Simulation summary

| formula | symmetry | theory | result |
|---|---|---|---|
| monoclinic Al3 Cu6 La2 Pd1 | P2/m, No. 10 | r2SCAN | field gradient Vzz (La) 4.48 ×10²¹ V/m²; field gradient's asymmetry (La) 0.11; quadrupole coupling size (La) 22.3 MHz; highest NQR line (La) 4.77 MHz; field gradient Vzz (Pd) 8.42 ×10²¹ V/m²; field gradient's asymmetry (Pd) 0.79 |
| orthorhombic ordered W0.75Mo0.25 | Cmcm, No. 63 | r2SCAN | field gradient Vzz (Mo) 0.15 ×10²¹ V/m²; field gradient's asymmetry (Mo) 0.87; quadrupole coupling size (Mo) 0.080 MHz; highest NQR line (Mo) 0.022 MHz |
| rhombohedral Ca6 In5 N1 | R-3c, No. 167 | r2SCAN | field gradient Vzz (Ca) -2.35 ×10²¹ V/m²; field gradient's asymmetry (Ca) 0.36; quadrupole coupling size (Ca) 2.32 MHz; highest NQR line (Ca) 0.490 MHz; field gradient Vzz (N) 0.21 ×10²¹ V/m²; field gradient's asymmetry (N) 0.00 |
| hexagonal Al6 Hf1 Sc2 | P6/mmm, No. 191 | r2SCAN | field gradient Vzz (Sc) -3.39 ×10²¹ V/m²; field gradient's asymmetry (Sc) 0.00; quadrupole coupling size (Sc) 18.1 MHz; highest NQR line (Sc) 3.87 MHz; field gradient Vzz (Hf) -23.0 ×10²¹ V/m²; field gradient's asymmetry (Hf) 0.00 |